DFT results

[LAK on r2SCAN geometries] indium zinc oxide (amorphous, 1 In per 3 Zn), O atom (neighbours Zn at 1.95 Å (which has 3 O), Zn at 1.98 Å (4 O), Zn at 2.10 Å (3 O), In at 2.22 Å (6 O), Zn at 2.41 Å (4 O); 2.23 Å from the defect) at an O vacancy holding one H (charge -1; as H on metal; the missing O was bonded to 4 Zn; nearest metals Zn at 1.3 Å, Zn at 1.7 Å, Zn at 1.7 Å, Zn at 2.8 Å and In at 3.3 Å) (remark: such values missed their lab check; a learned potential made the glass; it may ionize in a larger cell; metals trap two of the electrons, and in HSE06 such forms are almost never as stable as charge +1; includes a lasting rearrangement of the glass; the sign means little, as η is near 1): nuclear quadrupole coupling constant C_Q of ¹⁷O = -1.90 MHz, electric-field-gradient (EFG) asymmetry η = 0.74
[scalar-relativistic PBE0] neutral Ar atom interacting with a neutral Cs atom in vacuum, lowest electronic state found, head-on collision, vs. center-of-mass energy (remark: not checked against measurements): minimum approach distance at an energy of 1 eV = 2.641 Å, minimum approach distance at an energy of 3 eV = 2.306 Å, minimum approach distance at an energy of 10 eV = 1.923 Å, minimum approach distance at an energy of 30 eV = 1.561 Å, minimum approach distance at an energy of 100 eV = 1.186 Å, minimum approach distance at an energy of 300 eV = 0.875 Å
[r2SCAN meta-GGA] 4H-SiC (P6_3mc), O–O defect pair (O_C–O_i), 4H polytype, charge 0, C1 but nearly Cs symmetry, local vibrational mode: the 3rd highest of 3, mostly of atoms other than the defect's O and O, in a phonon gap: fraction of the mode's kinetic energy on a Si atom 1.61 Å from the defect's O atom (larger fraction of 2 such atoms) = 0.14, fraction of the mode's kinetic energy on a Si atom 1.62 Å from the defect's O atom (larger fraction of 2 such atoms) = 0.13, lower of the kinetic energy distribution (KED) fractions for the 2 silicon atoms 1.61 Å from the defect's oxygen = 0.10, lower of the kinetic energy distribution (KED) fractions for the 2 silicon atoms 1.62 Å from the defect's oxygen = 0.09
[detailed balance with unit sticking on RPBE//rev-vdW-DF2] SiH4 adsorbed on Ru(10-11) (remark: the same calculation in rev-vdW-DF2 missed its lab check on binding energies; some starts fell apart, so it may be short-lived): log10 of the thermal desorption rate constant k_des in s⁻¹ at 200 °C = -2.5, log10 of the thermal desorption rate constant k_des in s⁻¹ at 300 °C = 0.4, log10 of the thermal desorption rate constant k_des in s⁻¹ at 400 °C = 2.5
[RPBE on rescaled r2SCAN geometries] additional H atom in a-Ta36Si14N50, in one cell, at the highest saddle of the easiest endless path, with nearby atoms N 1.24, N 1.44, Ta 2.02 Å away, without zero-point energy (remark: not checked against measurements; for H in metallic glasses such barriers are mostly above the measured ones; a learned potential made the glass): activation energy of permeability (per atom, from H2 gas) = 1.12 eV, energy barrier to diffusion E_diff = 1.39 eV
[HISS] substitutional N on the O site in amorphous Ga-Zn-O (Ga:Zn = 1:1), at an O site with original bond lengths of 1.84 and 1.89 Å (Ga–O) and 1.91 Å (Zn–O), E_F at the CBM, relative to ½N2 and ½O2 (remark: a learned potential made the glass; not checked against measurements, and a related check on crystals missed; one site in one model): defect formation energy E^f[X^q] for q = +1 = 6.45 eV, defect formation energy E^f[X^q] for q = -1 = 2.91 eV
[rev-vdW-DF2//r2SCAN+rVV10] amorphous HfO2 surface bearing 6.7 OH groups per nm², reaction C3H9OSi* + H* → C3H10OSi at a full inhibitor layer of chlorotrimethylsilane (bound by SiMe3Cl + H* → SiC3H9* + HCl; 2.5 per nm²), 1.19 nm² surface unit cell (remark: r2SCAN+rVV10 missed its lab check on layers' densities and losses; one patch of a glass that a learned potential made): energy barrier = 0.73 eV, E_rxn, adsorbed final state = 0.72 eV, reaction energy to the separated products = 2.01 eV, product desorption energy = 1.30 eV
[LAK on r2SCAN geometries] S-doped GaAs (F-43m, 8.1×10²⁰ cm⁻³, 3.7% of As sites substituted), neutral dopants arranged periodically, fixed undoped r2SCAN cell, without spin-orbit interaction (remark: the same calculation in HSE06 missed its lab check; the sampled k-points may miss some valleys): absorption-edge blueshift for the pristine host with as many added electrons and a uniform compensating background = 0.651 eV, Drude effective mass of the pure host with as many conduction electrons on a homogeneous positive background = 0.217 mₑ, unscreened plasma energy ħω_p of the undoped host at the same electron density in jellium = 2.27 eV
[HSE06 + Boltzmann transport with a constant mean free path] ScRuGe (P-62m), geometry optimized at the r²SCAN level (remark: the same calculation in r2SCAN missed its lab check; the mean Hall coefficient's sign depends on the scattering that is assumed; so anisotropic that a polycrystal's value can lie far from the mean; numerically unsure, as it hardly conducts in one direction): ordinary Hall effect (OHE) coefficient in a weak a-axis magnetic field at 295 K (negative for electrons) = -25.3 ×10⁻¹⁰ m³/C, normal Hall coefficient at 295 K in a weak magnetic field parallel to c (negative for n-type conduction) = -55.4 ×10⁻¹⁰ m³/C, orientation-averaged normal Hall coefficient at 295 K (low field, negative for n-type conduction) = -35.3 ×10⁻¹⁰ m³/C
[r2SCAN+rVV10] H-covered Si(001)-2×1, with one Ge atom just under the site, reaction Si2H6(g) + H* → SiH3* + SiH4(g) (exchange with a surface group; the molecule's Si atom gives one of its own H atoms to the leaving group, and takes the surface's) at a surface Si atom, surface cell area 2.36 nm²: TS distance between the two Si atoms that become bonded = 3.06 Å, TS bond distance Si-H, shorter of the two bonds formed in the reaction = 1.57 Å, TS bond distance Si-H, longer of the two bonds formed in the reaction = 2.24 Å, transition-state interatomic distance of the Si–Si bond broken in the reaction = 2.60 Å, TS bond length of the shorter of the two Si–H bonds that are cleaved = 1.51 Å, R(Si-H) in the transition-state geometry, longer of the two bonds broken = 1.81 Å
[r2SCAN + Boltzmann transport with a constant relaxation time] TaReSi (P-62m), r2SCAN structure (remark: this method missed its lab check on Hall coefficients for a constant mean free path; the mean Hall coefficient's sign depends on the scattering that is assumed; may not be converged): ordinary Hall effect (OHE) coefficient in a weak a-axis magnetic field at 295 K (negative for electrons) = -2.40 ×10⁻¹⁰ m³/C, normal Hall coefficient at 295 K in a weak magnetic field parallel to c (negative for n-type conduction) = -2.09 ×10⁻¹⁰ m³/C, orientation-averaged normal Hall coefficient at 295 K (low field, negative for n-type conduction) = -2.30 ×10⁻¹⁰ m³/C
[DLPNO-CCSD(T)/CBS//B3LYP-D4 plus ωB97M-V/SMD solvation] Si(OH)F2-OSiH3 + NH2OH(aq) (Si–O cleavage, attack via the etchant's O, SiO2 cluster model), associative pathway, 3 additional explicit waters, etchant concentration 1 mol/L (remark: this method missed its lab check): Gibbs free energy barrier at 25 °C (largest rise from the reactants or any preceding minimum, including off-path minima) = 77.9 kJ/mol, log10 of the Eyring rate constant per bond (s⁻¹) at 25 °C and 1 M etchant = -0.9